Crystal  System  Theory  net Bader charge of the zirconium atom in the ground state [e]  Bader charge on core-ionised Zr, counting the hole's positive charge [e]
clean monoclinic ZrO2(-111) slab  surface Zr atom (bonded to 6 O, and to N of the adsorbate; 1.0 Å below the adsorbate-free surface's top heavy atom) beside intact adsorbed SiMe2(NMe2)2, areal coverage of 0.75 per square nanometer  r2SCAN on r2SCAN+rVV10 geometries  2.65  2.67
gaseous zirconium tetrachloride (ZrCl4)  Zr atom (bonded to 4 Cl), free gas-phase molecule  r2SCAN on r2SCAN+rVV10 geometries  2.33  2.26